[PET-OMat-S (machine-learned potential)] GaAl3N3As in #6, +1.6% uniaxial deformation along [100], cell otherwise fixed (remark: without LO-TO splitting): highest Γ-point phonon frequency = 696 1/cm